Computed values

MgSn2ZnO4 (space group Imm2) by rev-vdW-DF2 → average volume per atom 17.1 Å^3/atom
hexagonal plutonium antimonide (PuSb) (space group P6_3/mmc) by DFT-LDA → calculated E_gap 0.00 eV
cubic Hf3Rh (space group Pm-3n) by MS-B86bl → electronic DOS in a window of about ±0.2 eV centered on the Fermi energy 1.162 states/eV per atom
monoclinic C6I2N4Se2 (space group P2_1/c), 6 GPa by HSE06+D3(BJ) → calculated E_gap 0.00 eV
hexagonal MnNi6Hg (space group P-6m2) by PET-OMat-S (machine-learned potential) → heat of formation 0.09 eV per atom
orthorhombic MnRuZn4 (space group Immm) by DFT-LDA (remark: not the ground state) → magnetization M 0.60 Bohr magnetons per atom
trigonal Li2Ta2SeS3 (space group P3m1) by r2SCAN meta-GGA → heat of formation -1.38 eV per atom
monoclinic NbSnS2Se2 (space group C2/m) by rVV10 → incompressibility 37 GPa